Computed values

compound & space group & case & functional & remark & result \\
\hline
wurtzite ZnO & - & N–Zn complex (N_{O}–Zn_{i}), charge +2, spin 1/2, about C1 symmetry, nucleus: Zn with 4 O at 1.92 to 2.26 Å, 1 N at 2.11 Å and 5 Zn at 2.48 to 2.65 Å, part of the defect, 2.11 Å from the atom with the most spin & hybrid DFT (HSE06) & the sign means little, as η is near 1 & zinc-67 nuclear quadrupole coupling constant (NQCC) 16.4 MHz; asymmetry parameter η 0.92 \\
ZnGaInO4 & P2/m & F interstitial defect, Ga and Zn ordered in rows, charge 0, spin 1/2, about Cs symmetry, nucleus: Zn with 4 O at 1.96 to 1.99 Å, 3.53 Å from the atom with the most spin, mean of 2 alike & r2SCAN on HSE06 geometries & the sign means little, as η is near 1 & zinc-67 nuclear quadrupole coupling constant (NQCC) 7.13 MHz \\